{"formula": "tetragonal Ag2ZnCl4", "sg": "I-4", "xc": "DFT-HSE06", "formation enthalpy [eV atom⁻¹]": -0.92}
{"formula": "Ta2W3Mo2", "sg": "R-3m", "xc": "BEEF-vdW", "formation enthalpy [eV atom⁻¹]": -0.12}
{"formula": "orthorhombic BiMoN3", "sg": "Pmc21", "xc": "r²SCAN+SOC", "formation enthalpy [eV atom⁻¹]": 0.19}
{"formula": "BaCu2BP", "sg": "I4mm", "xc": "DFT-HSE06", "formation enthalpy [eV atom⁻¹]": -0.05}
{"formula": "cubic AuCu", "sg": "Pm-3m", "lab value": "AuCu (phase not stated): formation enthalpy -4.46 kcal/mol (298.15 K)", "xc": "DFT (LDA)", "remark": "doubtful: it includes the strain energy of another functional's geometry", "formation enthalpy [eV atom⁻¹]": -0.04}
{"formula": "tetragonal V2Ru", "sg": "P4/mmm", "xc": "DFT (LDA)", "formation enthalpy [eV atom⁻¹]": -0.27}
{"formula": "tetragonal Sc2SbO2", "sg": "I4/mmm", "xc": "DFT-r2SCAN", "formation enthalpy [eV atom⁻¹]": -2.82}
{"formula": "orthorhombic TaZrN2", "sg": "Pmc21", "xc": "PET-OMAD-S (machine-learned potential)", "formation enthalpy [eV atom⁻¹]": -1.19}
{"formula": "monoclinic Sc5YN6", "sg": "P2/m", "xc": "DFT-HSE06", "formation enthalpy [eV atom⁻¹]": -2.02}
{"formula": "tetragonal CaY2Ag2Au", "sg": "I4mm", "xc": "MACE-MPA-0 (machine-learned potential)", "formation enthalpy [eV atom⁻¹]": -0.52}
{"formula": "hexagonal YCsO2", "sg": "P63/mmc", "xc": "MACE-MPA-0 (machine-learned potential)", "formation enthalpy [eV atom⁻¹]": -2.56}
{"formula": "trigonal P2Se3", "sg": "P-3m1", "xc": "RPA@r²SCAN", "formation enthalpy [eV atom⁻¹]": 0.13}